Calculated properties

## Ca3BCNCl2 (Pnma)
r²SCAN with spin–orbit coupling results
VB spin splitting: 0.00 meV
spin-splitting coefficient αVB: 0.00 eV Å
spin splitting ΔCB: 0.00 meV
coefficient α of the linear-in-k spin splitting in the conduction band: 0.00 eV Å